Simulation summary

VTcCl₆ (P3̄1m)
functional: r2SCAN+U
heat of formation: -1.18 eV atom⁻¹

BaAu₂F₈ (P1̄)
functional: DFT-r2SCAN
heat of formation: -2.06 eV atom⁻¹

thorium nitride iodide (ThNI) (P3̄m1)
functional: r2SCAN+rVV10
heat of formation: -1.95 eV atom⁻¹

Cu₂Mn₃O₈ (C2/m)
functional: DFT-r2SCAN
heat of formation: -1.56 eV atom⁻¹

Tm₃Rh₂In₄ (P6̄)
functional: DFT-PBE
heat of formation: -0.67 eV atom⁻¹

Na₂CrTe₂ (C2/m)
functional: r2SCAN+rVV10
heat of formation: -0.73 eV atom⁻¹

CuMn₂S₄ (Fd3̄m)
functional: DFT-r2SCAN
heat of formation: -0.79 eV atom⁻¹

K₂LiFeCl₆ (I4/mcm)
functional: r2SCAN+U+rVV10
heat of formation: -1.72 eV atom⁻¹

As₃POS₅ (P2₁/m)
functional: r2SCAN+D4
heat of formation: -0.42 eV atom⁻¹

Y₂FeMoO₇ (Imma)
functional: r2SCAN+U
heat of formation: -2.85 eV atom⁻¹

BiSc₂S₃Br₃ (P2₁/m)
functional: r2SCAN+rVV10
heat of formation: -1.59 eV atom⁻¹

Ba₈PbGe₃ (Pm)
functional: r2SCAN+rVV10
heat of formation: -0.68 eV atom⁻¹